compound & space group & functional & net moment [μB/atom] \\
\hline
Mn2Fe3AlS8 & R-3m & GGA-PBEsol & 0.50 \\